First-principles data

The etch step (*O)3ZrF + H2O(g) → (*O)2ZrF(OH)···*OH (H2O adding across the Zr-O back bond; Zr in place of the reacting Si atom) on α-cristobalite SiO2(101) with 4.9 single silanols per nm² (1.63 nm² cell) was studied in HSE06-D3(BJ)//r2SCAN+rVV10, where its calculated thin-slab bandgap (before the etch step, surface states included) equals 7.64 eV, its highest occupied level of the slab relative to the vacuum level before reaction equals -9.11 eV, its lowest unoccupied level of the slab relative to the vacuum level before reaction equals -1.47 eV, its calculated Eg of the thin slab at the TS, surface states included equals 7.35 eV and its calculated thin-slab energy gap with the products still on the surface, taking surface states into account equals 7.47 eV.
The etch step (*Si)Si(OH)3 + HCl(g) → *SiH + SiCl(OH)3(g) (HCl breaking the last Si-Si back bond) on H/Si(111) at a coverage of one H on every top-layer Si atom (supercell cross-section 1.15 nm²) was studied in HSE06-D3(BJ)//r2SCAN+rVV10 (remark: its k-points omit Γ, so the gap may be too wide), where its calculated thin-slab bandgap (before the etch step, surface states included) equals 1.85 eV, its highest occupied level of the slab relative to the vacuum level before reaction equals -5.28 eV, its lowest unoccupied level of the slab relative to the vacuum level before reaction equals -3.43 eV, its calculated Eg of the thin slab at the TS, surface states included equals 1.86 eV, its calculated thin-slab band gap including surface states after the reaction step and removal of any gaseous product equals 1.85 eV and its vacuum-referenced energy of the slab's highest occupied state after reaction and desorption of any volatile product equals -5.27 eV.